Calculated properties

| crystal | space group | functional | result |
|---|---|---|---|
| Zr3Ni2IrAl3 | P-62m | r2SCAN | formation energy -0.75 eV per atom |
| BaAgAl2 | Cmcm | r2SCAN | shear modulus 24.0 GPa; Young's modulus 61.2 GPa; Poisson ratio 0.28; density 4.76 g/cm³; hydrostatic bulk modulus 44.8 GPa; universal anisotropy index 0.78 |
| potassium orthonitrate (K3NO4) | Pnma | r2SCAN | mean Bader basin volume (K) 19.0 Å³; mean Bader basin volume (N) 4.1 Å³; mean Bader basin volume (O) 15.0 Å³ |
| CaPu(PO4)2 | C2/m | r2SCAN | hole mass (along b) 5.5 m_e; hole mass (at 18° from the normal to the bc plane) 7.8 m_e; hole mass (at 18° from c) 17 m_e |